Computed values

At the DFT-r2SCAN level, calcium bismuth tantalate [Cmc2$_1$] (at 300 K) shows a cubic anharmonicity of the forces at classical thermal amplitudes as a percentage of the harmonic term of 15, a percent of heat-carrying phonon scattering due to four-phonon processes of 16 and a coherences' conductivity κ$_C$ as a percentage of total lattice thermal conductivity of 41.